triclinic MgW$_4$O$_{12}$ (P1) | r²SCAN+U | E$_f$ -2.24 eV per atom
orthorhombic CaIn$_2$Se$_4$ (110) surface (Pnma) | r²SCAN+rVV10 | surface energy per unit area 0.61 J/m^2
CsSi3P2 (Amm2) | r²SCAN+rVV10 | atomic volume 26.6 Å^3/atom
tetragonal Ni$_9$SiTe$_2$ (001) surface (P$\bar{4}$m2) | r2SCAN | r²SCAN ΔE$_{ads}$(H) -0.17 eV | *CO adsorption energy ΔE from r2SCAN -0.02 eV | atomic hydrogen adsorption energy minus CO adsorption energy from the r²SCAN meta-GGA -0.15 eV
monoclinic La$_2$Gd$_4$O$_9$ (C2/m) | HSE06 | theoretical E$_g$ (direct) 4.96 eV
trigonal Ba$_3$Y$_2$Zr$_2$Si$_{16}$N$_{28}$ (P3m1), compare: mixture | BEEF-vdW against the same mixture relaxed again | BEEF-vdW energy relative to the mixture of competing phases 41 meV atom⁻¹
orthorhombic MgCdZn$_2$S$_4$ (Pmm2) | r2SCAN | E$_f$ -1.09 eV per atom
TiWN2 (P-6m2) | r2SCAN | G-modulus 241 GPa | tensile modulus 584 GPa